DFT (r2SCAN) run on Ge (Fd-3m) with Be on 3.12% of the Ge sites (1.4×10²¹ cm⁻³), periodic array of neutral dopants, at the undoped r2SCAN lattice, no spin-orbit coupling, conduction band edge taken at L (remark: not checked against measurements) finished: Fermi level position below the VBM in a rigid-band model of the undoped host with the same number of holes = 0.729 eV, N(EF) of the undoped host with rigid bands at the same hole concentration = 6.9e+21 per eV per cm³
LAK on r²SCAN geometries run on GaP (F-43m) with Cd on 1.56% of the Ga sites (3.9×10²⁰ cm⁻³), periodic array of neutral dopants, at the undoped r2SCAN lattice, no spin-orbit coupling (remark: not checked against measurements) finished: E_VBM − EF = 0.121 eV, EC − EF = 2.305 eV
TASK on r²SCAN geometries run on ZnTe (F-43m) with As on 1.56% of the Te sites (2.8×10²⁰ cm⁻³), periodic array of neutral dopants, at the undoped r2SCAN+rVV10 lattice, no spin-orbit coupling (remark: not checked against measurements) finished: E_VBM − EF = 0.100 eV, EC − EF = 2.681 eV
HSE06 on r²SCAN geometries run on substitutional Si_(1−x)Zn_x (Fd-3m, x = 3.12%, [Zn] = 1.5×10²¹ cm⁻³), periodic array of neutral dopants, at the undoped r2SCAN lattice, no spin-orbit coupling (remark: not checked against measurements) finished: Fermi energy measured down from the top of the valence band in the dopant-free host with as many holes and a uniform neutralizing background = 0.614 eV